Pt monomer on V(110) by RPBE (remark: the same calculation in r2SCAN+rVV10 missed its lab check on metal adatoms; the slab's magnetism may be an artefact) => adsorption energy from the free atom (negative if bound) -6.315 eV
Fe_1 on Pt(111) by r2SCAN+rVV10 (remark: this method missed its lab check on metal adatoms; the program warned about an electronic state) => adsorption energy from the free atom (negative if bound) -4.682 eV
lone Ta ad-atom directly on GaN(10-10), with no layer in between by rev-vdW-DF2 (remark: the same calculation in r2SCAN+rVV10 missed its lab check on metal adatoms; the adatom is metastable, as it's lower once it enters or rearranges the surface) => adsorption energy from the free atom (negative if bound) -6.280 eV
Zr_1 on Ta(100) by RPBE (remark: the same calculation in r2SCAN+rVV10 missed its lab check on metal adatoms; functionals disagree on its spin) => adsorption energy from the free atom (negative if bound) -5.186 eV